Compound & Space group & Theory & Result & observed \\
\hline
MgBr2 & P42/mnm & r2SCAN meta-GGA & volume 26.8 Å³/atom & - \\
TaTe2 & R-3m & DFT-LDA & formation energy -0.34 eV/atom & - \\
face-centered cubic Cu & - & optB86b-vdW & elastic constant C44 82.82 GPa & C44 = 75.4 GPa (single crystal, 298 K, adiabatic) \\
ordered Cs0.5Rb2.5AuGe4 & Pmm2, #25 & DFT (PBEsol) & longest distance from Cs to its first shell of neighbours 3.996 Å & - \\